| Compound | Space group | Method | Result |
|---|---|---|---|
| FeNdTe3 | Pmc21 | r2SCAN+rVV10 | calculated density 6.74 g/cm^3; ΔE vs. competing phases 110 meV per atom; electronic density of states at the Fermi level N(EF) 0.34 per eV per atom |
| OsTiScO6 | P42nm | r2SCAN+U | shear modulus 98 GPa; elastic modulus (E) 258 GPa |